Within DFT-r2SCAN, a Ga atom (with a share of the trapped electrons; neighbours O at 1.86, 1.93 and 1.97 Å; nearest metal In at 2.60 Å; 2.41 Å from the defect) at an O vacancy holding one H (charge -1; as H on metal; the missing O was bonded to 1 In, 1 Ga and 2 Zn; nearest metals Ga at 1.9 Å, Zn at 2.1 Å, In at 2.3 Å, Ga at 2.4 Å and Zn at 2.5 Å) in amorphous phase of InGaZnO4 (270 K/ps quench) (remark: not checked against measurements; a learned potential made the glass; metals trap two of the electrons, and in HSE06 such forms are almost never as stable as charge +1; without the cell's charged background, about 0.2 eV higher per unit of positive charge; with the core hole its sign may differ) is found to have a ΔEB(Ga 1s, initial state) with respect to the pristine-film Ga average of -0.12 eV and an initial-state gallium 1s core-electron binding energy minus that of the same atom without the defect of 0.01 eV.
Within r2SCAN+rVV10, the reaction [C2H5S]* + Ru(tmm)(CO)3 → [C2H5S]Ru(tmm)(CO)2* + CO (Ru(tmm)(CO)3 = tricarbonyl(trimethylenemethane)ruthenium) at a full inhibitor layer of ethanethiol (bound by EtSH → C2H5S* + ½ H2; 6.3 per nm²), less one molecule per cell, on clean Ru(0001) (1.57 nm² of surface per supercell) (remark: not checked against measurements; other bonds change too; the top may be a constrained point on the way into the layer) is found to have an apparent barrier (transition state vs. separated reactants) of 2.23 eV.